First-principles data

rev-vdW-DF2 run on (101) surface of α-cristobalite SiO₂ with 4.9 Q³ silanols/nm², band of the symmetric Si-C stretch of CH3 bonded to Si (mixed with the symmetric Si-O stretch of O bonded to two Si; one mode per cell) at the reacting site before the step O-SiMe3* + ZrCp(NMe2)3 → O-Zr(C5H5)(NMe2)2* + SiMe3(NMe2) (earlier: SiMe3(NMe2) binds at O-H and loses NMe2 as HNMe2), slab model with a cell area of 1.6 nm² (remark: not checked against measurements; less sure, as it couples to atoms that were held) finished: infrared intensity (per cell, field normal to the surface) = 5.1 km/mol
PBEsol run on Si(100)-(2×1), with one H on each dimer atom, band of the antisymmetric deformation of CH3 bonded to C (12 modes per cell) at the reacting site after the step Si-H* + Mo(NtBu)2(NMe2)2 → Si-Mo(NtBu)2(NMe2)* + HNMe2, 1.2 nm² cell (remark: not checked against measurements; the product may have lower forms; rough, from few k-points) finished: infrared intensity (per cell, summed over both in-plane directions) = 87 km/mol